| Formula | Symmetry | Functional | Remark | ΔH_mix relative to CoNiAg₂Cu₄ (P4/nmm) and CoRhAg₂Cu₄ (P4/nmm) [meV atom⁻¹] |
|---|---|---|---|---|
| Co₂NiRhAg₄Cu₈ | P4mm | r2SCAN | doubtful: it includes the strain energy of another functional's geometry | 2.396 |